We ran r2SCAN meta-GGA on N_O defect near the interface between amorphous Al2O3 and the amorphous InGa3Zn2O8 beneath it (z = 0.2 Å into a-InGa3Zn2O8 (z = 0 at interface 1), bonding neighbors: 1 Al, 1 Ga, 1 Zn) (remark: one site in one model; a metastable level in HSE06; the glass itself may hold the carrier; not converged with the cell's size; the same calculation in HSE06 missed its lab check) and found that its (+1/0) charge transition level above the VBM of amorphous InGa3Zn2O8 is 0.89 eV.
When In_Hf defect near the interface between amorphous HfO2 and the amorphous InGa3Zn2O8 beneath it (0.6 Å from interface 2 in a-HfO2, coordinated by 6 O) is calculated with HSE06 hybrid DFT (remark: one site in one model; a metastable level; includes a wider rearrangement of the stack; involves a charge at which the stack's own anions bond to each other; not converged with the cell's size; this method missed its lab check), the (+1/0) charge transition level above the VBM of amorphous InGa3Zn2O8 is 2.26 eV, the depth of the (+1/0) defect level below the conduction band edge of amorphous InGa3Zn2O8 is 0.60 eV, the (+1/0) charge transition level above the VBM of amorphous HfO2 is 2.19 eV and the depth of the (+1/0) defect level below the conduction band edge of amorphous HfO2 is 3.36 eV.